First-principles data

LAK predicts that Ba1 Bi1 Cd1 H1 in No. 156 has a volume of 29 Å³/atom.